First-principles data

| Crystal | System | Functional | Remark | Result |
|---|---|---|---|---|
| gaseous ClNO⁺ | doublet, in loosely held pieces, cation of: nitrosyl chloride | ωB97X-D3(BJ) | - | d(N–O) 1.065 Å; d(N–Cl) 2.631 Å; chlorine–nitrogen–oxygen angle 114 ° |
| transition state of the gas-phase oxygen transfer Pt(CH3)2(cod) + N2O → PtO(CH3)2(cod) + N2 | singlet path; cod: 1,5-cyclooctadiene | ωB97X-D3(BJ) | - | d(N–O) of the breaking bond 1.68 Å; order of the breaking nitrogen-oxygen bond from Mayer analysis 0.47; length of the developing platinum–oxygen bond 2.22 Å; Mayer bond order of the forming Pt-O bond 0.56 |
| the reactant complex of the gas-phase oxygen transfer RhCl3 + N2O → RhOCl3 + N2 | singlet | ωB97X-D3(BJ) | - | N-O bond length (bond that breaks during the reaction) 1.20 Å; Mayer bond order of the N–O bond broken in the reaction 1.39; Rh–O distance (bond formed in the reaction) 2.26 Å; Mayer bond index of the Rh-O bond that the reaction creates 0.23 |
| gaseous ClNO2 | name: nitryl chloride | ωB97X-D3(BJ) | - | r(N-O) (center to ligand) 1.185 Å; d(N–Cl) 1.822 Å; chlorine–nitrogen–oxygen angle 114 °; angle O-N-O 131 ° |
| reactant complex of the gas-phase oxygen transfer Rh(acac)(CO) + N2O → RhO(acac)(CO) + N2 | singlet; acac: acetylacetonate | ωB97X-D3(BJ) | - | N-O bond length (bond that breaks during the reaction) 1.18 Å; Mayer bond order of the N–O bond broken in the reaction 1.84; Rh–O distance (bond formed in the reaction) 4.28 Å; Mayer bond index of the Rh-O bond that the reaction creates 0.03 |
| gaseous NOI⁺ | doublet, cation of: iodooxonitrogen | ωB97X-D3(BJ) | - | d(N–O) 1.080 Å; d(N–I) 2.747 Å; iodine–nitrogen–oxygen angle 116 ° |
| transition state of the gas-phase oxygen transfer Ir(C2H4)Cp + N2O → IrO(C2H4)Cp + N2 | reaction path with spin multiplicity 1 | ωB97X-D3(BJ) | spin-contaminated | d(N–O) of the breaking bond 1.27 Å; order of the breaking nitrogen-oxygen bond from Mayer analysis 1.23; length of the developing iridium–oxygen bond 2.07 Å; Mayer bond order of the forming Ir-O bond 0.44 |
| reactant complex of the gas-phase oxygen transfer Ru(dmbd)(CO)2 + N2O → RuO(dmbd)(CO)2 + N2 | singlet; dmbd: 2,3-dimethylbutadiene | ωB97X-D3(BJ) | - | N-O bond length (bond that breaks during the reaction) 1.18 Å; Mayer bond order of the N–O bond broken in the reaction 1.85; Ru–O distance (bond formed in the reaction) 4.42 Å; Mayer bond index of the Ru-O bond that the reaction creates 0.02 |